Calculated properties

ordered Li4Sr1.5Ca1.5Si2N6 [P1] by HSE06 → calculated band gap 3.9 eV
Mg5TeSe3S [P1] by DD-r2SCANH with spin-orbit coupling → calculated band gap 4.2 eV
CaMgSnS4 [Pnma] by HSE06 → calculated band gap 3.4 eV
ScPt5Ge [I4/mmm] by r2SCAN → calculated band gap 0.0 eV
TlPaO3 [Pm-3m] by r2SCAN+rVV10 → calculated band gap 3.0 eV
AlGeAsO6 [P42nm] by G0W0 with spin-orbit coupling → calculated band gap 4.9 eV
SrCu2MnN2 [P4/nmm] by r2SCAN → calculated band gap 0.0 eV
ordered Ca4Mg0.5Cd1.5As2Te3 [Pm] by HSE06 → calculated band gap 1.7 eV